{"compound": "the gas-phase reaction [Li(NEtMe)]2 → 2 Li(NEtMe)", "method": "a collision-limit estimate on r2SCAN-D4//PBE0-D3(BJ)", "remark": "not checked against measurements", "upper-limit estimate of log10(k_∞ / s⁻¹) at T = 200 °C": -4.4, "upper-limit estimate of log10(k_∞ / s⁻¹) at T = 300 °C": -0.2, "upper-limit estimate of log10(k_∞ / s⁻¹) at T = 400 °C": 2.7}
{"compound": "non-crystalline In–Ga–Zn oxide with [In]:[Ga]:[Zn] = 1:1:2", "system": "O atom (neighbours Ga at 1.86 Å (which has 4 O), Zn at 1.91 Å (4 O), In at 2.13 Å (3 O); 3.41 Å from the defect) at an O vacancy (charge 0; the missing O was bonded to 1 In, 1 Ga and 2 Zn; nearest metals In at 1.5 Å, Zn at 2.2 Å, Zn at 2.3 Å, Ga at 2.7 Å and Zn at 3.5 Å)", "method": "HSE06 on r2SCAN geometries", "remark": "such values missed their lab check; a learned potential made the glass", "¹⁷O quadrupolar coupling constant C_Q [MHz]": 4.31, "electric-field-gradient (EFG) asymmetry η": 0.48}
{"compound": "reaction Co(CO)* → Co* + CO* on Co/Si-terminated CoSi(100) precovered with 13.7 Si per nm²", "system": "cell cross-section 1.17 nm^2", "method": "rev-vdW-DF2", "remark": "the barrier may be too high, as the path starts above the reactants' lowest state; the saddle has no imaginary mode on a rigid slab", "transition-state Co–C bond length for the bond being broken [Å]": 2.56, "q_ads(TS), net Bader charge [e]": -1.21, "zero-point vibrational energy correction to the forward reaction barrier [eV]": -0.05}
{"compound": "gas-phase ion-pair formation e⁻ + Zr(OMe)2 → Zr(OMe)⁺ + OCH3⁻ + e⁻", "method": "B2GP-PLYP-D3(BJ)//ωB97X-D3(BJ)", "remark": "not checked against measurements; a ground state's spin is unsure", "thermochemical onset at 0 K [eV]": 9.37}
{"compound": "amorphous indium-gallium oxide (1:2 In:Ga)", "system": "Ga atom (bonded to 4 O; 3.71 Å from the defect) at an O vacancy holding one H (charge +1; as H on metal; the missing O was bonded to 4 In; nearest metals In at 2.1 Å, In at 2.2 Å, In at 2.3 Å, Ga at 3.3 Å and In at 3.6 Å)", "method": "r2SCAN", "remark": "not checked against measurements; a learned potential made the glass; without the cell's charged background, about 0.2 eV higher per unit of positive charge; with the core hole its sign may differ", "initial-state Ga 1s binding energy relative to the average for gallium in the defect-free film [eV]": -0.01, "Ga 1s binding energy shift in the initial-state approximation, relative to the same atom without the defect [eV]": 0.07}
{"compound": "Al2O3 (amorphous, 7.2 surface OH per nm²)", "system": "Cl atom (no bond to the surface; accepting 3 H bonds from O) of reacted SiMe3Cl (split into C3H9Si (on O) and Cl (with no bond to the surface)), coverage = 0.90/nm2", "method": "r2SCAN+rVV10", "remark": "one small patch, and a learned potential made the glass; the surface is metastable, as it has a lower form; other products may be lower", "shortest H···acceptor distance among hydrogen bonds accepted from O [Å]": 1.87, "perpendicular height above the outermost heavy atom of the adsorbate-free substrate [Å]": -0.6}
{"compound": "reaction [VO2Cl(H2O)3] (distorted octahedral, S = 0) → [VO2Cl(H2O)2] (trigonal bipyramidal, S = 0) in water", "system": "equation balanced using liquid H2O", "method": "LC-ωPBE-D3(BJ)/SMD//B3LYP-D4 with no outer waters", "remark": "not checked against measurements", "ΔG° at 25 °C [kJ/mol]": -1.1}
{"compound": "breaking of the Si-O bond of Si(OH)3-OH by acid hydrolysis with H3O⁺ as the aqueous etchant", "system": "plus 3 explicit H2O, etchant conc. 1 M, proceeding associatively", "method": "DLPNO-CCSD(T)/CBS//B3LYP-D4 plus ωB97M-V/SMD solvation", "remark": "this method missed its lab check; the change with temperature is unreliable; probably too high, as the hydronium must stay beside the bond", "common logarithm of the transition-state theory (TST) rate per bond per second in 1 molar etchant at 80 °C": 0.6, "common logarithm of the transition-state theory (TST) rate per bond per second in 1 molar etchant at 160 °C": 1.1}
{"compound": "isolated neutral F–Cr diatomic system", "system": "lowest state found, E(AB) − E(A) − E(B)", "method": "scalar-relativistic LDA", "remark": "not checked against measurements", "interaction energy at a separation of 0.4 Å [eV]": 910.1, "interaction energy at a separation of 0.45 Å [eV]": 647.5, "interaction energy at a separation of 0.5 Å [eV]": 458.3, "interaction energy at a separation of 0.6 Å [eV]": 237.3, "interaction energy at a separation of 0.7 Å [eV]": 130.1, "interaction energy at a separation of 0.8 Å [eV]": 75.48}
{"compound": "methylated amorphous SiO2 (a model of SiOCH), with 2.8 Si-CH3 and 1.4 OH per nm²", "system": "reaction O-H* + AlH3(NMe3) → O-AlH2(NMe3)* + H2 (AlH3(NMe3) = trihydrido(trimethylamine)aluminium), 1.45 nm² cell, gas at 10 Pa", "method": "transition-state theory on r2SCAN+rVV10", "remark": "this method missed its lab check on sticking probabilities; one patch of a glass that a learned potential made; the slab may have a lower form", "log10 of net reaction events per site per second at 150 °C, disregarding competing reactions": 3.0, "log10 of net reaction events per site per second at 250 °C, disregarding competing reactions": 2.3, "log10 of net reaction events per site per second at 350 °C, disregarding competing reactions": 1.9, "log10 of net reaction events per site per second at 450 °C, disregarding competing reactions": 1.5}
{"compound": "BH3 adsorbed on the Rh(211) surface", "method": "detailed balance with unit sticking on optB88-vdW//rev-vdW-DF2", "remark": "the same calculation in rev-vdW-DF2 missed its lab check on binding energies", "base-10 logarithm of the desorption rate constant in s⁻¹ at 200 °C": -10.2, "base-10 logarithm of the desorption rate constant in s⁻¹ at 300 °C": -5.5, "base-10 logarithm of the desorption rate constant in s⁻¹ at 400 °C": -2.2}
{"compound": "CH3CCH adsorbed on the Ru(10-11) surface", "method": "detailed balance with unit sticking on RPBE//rev-vdW-DF2", "remark": "the same calculation in rev-vdW-DF2 missed its lab check on binding energies", "base-10 logarithm of the desorption rate constant in s⁻¹ at 200 °C": -7.1, "base-10 logarithm of the desorption rate constant in s⁻¹ at 300 °C": -2.9, "base-10 logarithm of the desorption rate constant in s⁻¹ at 400 °C": 0.1}